Within GGA-PBEsol, Pb substituting for Sn in SnTe (Immm) (under -2% of biaxial strain in the (110) plane, 1 in 16) is found to have a lattice parameter a of 4.349 angstrom, a lattice parameter b of 4.526 angstrom, a unit-cell parameter c of 6.150 angstrom, a ⟨d⟩ from the doped site to its 6 NNs of 3.154 angstrom and a volumetric strain based on volume per atom of 0.267 %.
Within r²SCAN, CuPt-type In0.5Ga0.5P is found to have a lattice parameter a of 4.013 angstrom, a unit-cell parameter c of 19.75 angstrom, a ρ of 4.459 g cm⁻³, a ⟨d_NN⟩ of 2.409 angstrom and a shortest interatomic distance of 2.352 angstrom.